First-principles data

PBE0-D3(BJ)//ωB97X-D3(BJ) run on addition reaction WO2Cl2 + H2S → WO(OH)(SH)Cl2 in the gas phase (remark: not checked against measurements) finished: activation enthalpy at 298 K (from separated reactants, singlet path) = 50.6 kJ/mol
PBE0-D3(BJ)//ωB97X-D3(BJ) run on protolytic elimination of CH4 from BF(CH3)2 + HF to form BF2CH3 in the gas phase (remark: the same calculation in ωB97M-V missed its lab check on activation energies) finished: activation enthalpy at 298 K (from separated reactants, singlet path) = 78.7 kJ/mol
PW6B95-D3(BJ)//ωB97X-D3(BJ) run on gas-phase silylation MoO2(acac)2 + SiH2Cl2 → MoO2(SiHCl2)(acac) + Hacac, Hacac: acetylacetone (enol), acac: acetylacetonate (remark: not checked against measurements) finished: activation enthalpy at 298 K (from separated reactants, singlet path) = 177.2 kJ/mol
CCSD(T)//ωB97X-D3(BJ) run on ligand redistribution ZrF4(g) + SiH2I2(g) → ZrF3I(g) + SiH2FI(g) (remark: not checked against measurements; its basis overbinds saddles with such heavy atoms, so the barrier is probably too low) finished: activation enthalpy at 298 K (from separated reactants, singlet path) = 34.3 kJ/mol
PW6B95-D3(BJ)//ωB97X-D3(BJ) run on TaCl5 + GeH3 → TaCl4 + GeH3Cl (abstraction, gas phase) (remark: the same calculation in ωB97M-V missed its lab check on activation energies; strong spin-orbit coupling is left out) finished: activation enthalpy at 298 K (from separated reactants, doublet path) = -37.4 kJ/mol
ωB97M-V//ωB97X-D3(BJ) run on protolytic elimination of HBr from SiH3Br + H2 to form SiH4 in the gas phase (remark: this method missed its lab check on activation energies) finished: activation enthalpy at 298 K (from separated reactants, singlet path) = 223.0 kJ/mol
ωB97M-V//ωB97X-D3(BJ) run on ligand redistribution SiH(CH2CH3)2(CH3)(g) + Zn(C2H5)2(g) → SiH(CH2CH3)3(g) + Zn(C2H5)(CH3)(g) (remark: not checked against measurements) finished: activation enthalpy at 298 K (from separated reactants, singlet path) = 177.9 kJ/mol
r2SCAN-D4//ωB97X-D3(BJ) run on protolytic elimination of HF from Ru(NH2)F4 + NH3 to form Ru(NH2)2F3 in the gas phase (remark: the same calculation in ωB97M-V missed its lab check on activation energies) finished: activation enthalpy at 298 K (from separated reactants, doublet path) = -45.2 kJ/mol
CCSD(T)//ωB97X-D3(BJ) run on the gas-phase protolysis WOF4 + CH3CH2OH → WO(CH3CH2O)F3 + HF (remark: the same calculation in ωB97M-V missed its lab check on activation energies; the saddle lies below the separated products; its basis overbinds saddles with such heavy atoms, so the barrier is probably too low) finished: activation enthalpy at 298 K (from separated reactants, singlet path) = -11.9 kJ/mol
PBE0-D3(BJ)//ωB97X-D3(BJ) run on ligand redistribution NbH3F2(g) + SiH4(g) → NbH4F(g) + SiH3F(g) (remark: not checked against measurements; the saddle lies below the separated products) finished: activation enthalpy at 298 K (from separated reactants, singlet path) = 81.2 kJ/mol
ωB97M-V//ωB97X-D3(BJ) run on gas-phase abstraction Co(Me-amd)2 + CH3 → Co(CH3NC(CH3)NCH2)(Me-amd) + CH4, Me-amd: N,N'-dimethylacetamidinate (remark: this method missed its lab check on activation energies) finished: activation enthalpy at 298 K (from separated reactants, triplet path) = 62.8 kJ/mol
r2SCAN-D4//ωB97X-D3(BJ) run on gas-phase protolysis NbH3Cp2 + HCOOH → NbH2(HCOO)Cp2 + H2 (remark: the same calculation in ωB97M-V missed its lab check on activation energies) finished: activation enthalpy at 298 K (from separated reactants, singlet path) = 80.8 kJ/mol
PBE0-D3(BJ)//ωB97X-D3(BJ) run on gas-phase ligand exchange AlH(CH3)2 + Si(CH3)3(N(CH3)2) → AlH(N(CH3)2)(CH3) + Si(CH3)4 (remark: not checked against measurements) finished: activation enthalpy at 298 K (from separated reactants, singlet path) = 51.0 kJ/mol
r2SCAN-D4//ωB97X-D3(BJ) run on the gas-phase ligand exchange HfI4 + GeH4 → HfHI3 + GeH3I (remark: not checked against measurements) finished: activation enthalpy at 298 K (from separated reactants, singlet path) = 123.0 kJ/mol
ωB97M-V//ωB97X-D3(BJ) run on the gas-phase protolysis BBr2Cl + HCl → BBrCl2 + HBr (remark: this method missed its lab check on activation energies) finished: activation enthalpy at 298 K (from separated reactants, singlet path) = 83.5 kJ/mol
r2SCAN-D4//ωB97X-D3(BJ) run on gas-phase ligand exchange MoOCl4 + CH3C(O)OH → MoO(CH3C(O)O)Cl3 + HCl (remark: the same calculation in ωB97M-V missed its lab check on activation energies; the saddle lies below the separated products) finished: activation enthalpy at 298 K (from separated reactants, singlet path) = -15.1 kJ/mol
r2SCAN-D4//ωB97X-D3(BJ) run on protolytic elimination of CH4 from Sn(CH3)4 + CH3OH to form Sn(CH3O)(CH3)3 in the gas phase (remark: the same calculation in ωB97M-V missed its lab check on activation energies) finished: activation enthalpy at 298 K (from separated reactants, singlet path) = 109.3 kJ/mol
CCSD(T)//ωB97X-D3(BJ) run on gas-phase reaction Al(CH3)3 + HOSiH2OSiH2OH → Al(OSiH2OSiH2OH)(CH3)2 + CH4, path: direct proton transfer from the second OH; second reactant: a molecular model of a pair of neighbouring silanols; surface modeled: silica (remark: not checked against measurements) finished: activation enthalpy at 298 K (from separated reactants, singlet path) = -28.9 kJ/mol
PW6B95-D3(BJ)//ωB97X-D3(BJ) run on gas-phase abstraction Ru(chd)(CO)3 + Br → Ru(cyclo[CH2CHCHCHCHCH])(CO)3 + HBr, chd: 1,3-cyclohexadiene (remark: the same calculation in ωB97M-V missed its lab check on activation energies; the saddle lies below the separated products) finished: activation enthalpy at 298 K (from separated reactants, doublet path) = -23.4 kJ/mol
ωB97M-V//ωB97X-D3(BJ) run on ligand redistribution MoBr4(g) + SiH2I2(g) → MoBr3I(g) + SiH2BrI(g) (remark: not checked against measurements) finished: activation enthalpy at 298 K (from separated reactants, triplet path) = 68.5 kJ/mol
ωB97M-V//ωB97X-D3(BJ) run on the gas-phase protolysis PtF6 + HN(CH3)2 → Pt(N(CH3)2)F5 + HF (remark: this method missed its lab check on activation energies; spin-contaminated; strong spin-orbit coupling is left out) finished: activation enthalpy at 298 K (from separated reactants, singlet path) = -135.8 kJ/mol
ωB97M-V//ωB97X-D3(BJ) run on the gas-phase protolysis Ta(CH3)3Cl2 + N2H4 → Ta(NH2NH)(CH3)2Cl2 + CH4 (remark: this method missed its lab check on activation energies) finished: activation enthalpy at 298 K (from separated reactants, singlet path) = 17.0 kJ/mol
PW6B95-D3(BJ)//ωB97X-D3(BJ) run on the gas-phase ligand exchange MoO2Br2 + GeH4 → MoH(O)2Br + GeH3Br (remark: not checked against measurements) finished: activation enthalpy at 298 K (from separated reactants, singlet path) = 113.7 kJ/mol
ωB97M-V//ωB97X-D3(BJ) (ωB97X-V for some structures) run on the gas-phase ligand exchange WHBr4 + SiH4 → WH2Br3 + SiH3Br (remark: not checked against measurements; strong spin-orbit coupling is left out) finished: activation enthalpy at 298 K (from separated reactants, doublet path) = 42.0 kJ/mol
r2SCAN-D4//ωB97X-D3(BJ) run on protolytic elimination of HF from NbF5 + HBr to form NbBrF4 in the gas phase (remark: the same calculation in ωB97M-V missed its lab check on activation energies; the saddle lies below the separated products) finished: activation enthalpy at 298 K (from separated reactants, singlet path) = 16.8 kJ/mol
PBE0-D3(BJ)//ωB97X-D3(BJ) run on the gas-phase protolysis Mo(N(CH3)2)4 + N2H4 → Mo(N(CH3)2)3(NH2NH) + HN(CH3)2 (remark: the same calculation in ωB97M-V missed its lab check on activation energies) finished: activation enthalpy at 298 K (from separated reactants, singlet path) = 40.7 kJ/mol
PW6B95-D3(BJ)//ωB97X-D3(BJ) run on the gas-phase protolysis RhF6 + CH3OH → Rh(CH3O)F5 + HF (remark: the same calculation in ωB97M-V missed its lab check on activation energies; spin-contaminated; part of the path wasn't followed, so the barrier may be higher) finished: activation enthalpy at 298 K (from separated reactants, doublet path) = 28.3 kJ/mol
r2SCAN-D4//ωB97X-D3(BJ) run on gas-phase protolysis Rh(EtCp)(chd) + N2H4 → Rh(NH2NH)(chd) + EtCpH, EtCpH: 1-ethylcyclopentadiene, chd: 1,3-cyclohexadiene (remark: the same calculation in ωB97M-V missed its lab check on activation energies; the saddle lies below the separated products) finished: activation enthalpy at 298 K (from separated reactants, singlet path) = 129.4 kJ/mol
PW6B95-D3(BJ)//ωB97X-D3(BJ) run on protolytic elimination of H2 from SiH(CH3)3 + PH3 to form CH3Si(CH3)2PH2 in the gas phase (remark: the same calculation in ωB97M-V missed its lab check on activation energies) finished: activation enthalpy at 298 K (from separated reactants, singlet path) = 242.8 kJ/mol
r2SCAN-D4//ωB97X-D3(BJ) run on gas-phase ligand exchange MoCp2Cl2 + Si2H6 → MoHCp2Cl + SiH3SiH2Cl (remark: not checked against measurements) finished: activation enthalpy at 298 K (from separated reactants, singlet path) = 128.0 kJ/mol
r2SCAN-D4//ωB97X-D3(BJ) run on gas-phase EtCp protonolysis (EtCp)Rh(CO)2 + CH3OH → Rh(CH3O)(CO)2 + EtCpH, EtCpH: 1-ethylcyclopentadiene (remark: the same calculation in ωB97M-V missed its lab check on activation energies; the saddle lies below the separated products) finished: activation enthalpy at 298 K (from separated reactants, singlet path) = 72.8 kJ/mol
PW6B95-D3(BJ)//ωB97X-D3(BJ) run on gas-phase oxidative addition Rh(EtCp) + HF → RhH(EtCp)F (remark: the same calculation in ωB97M-V missed its lab check on activation energies) finished: activation enthalpy at 298 K (from separated reactants, triplet path) = 40.2 kJ/mol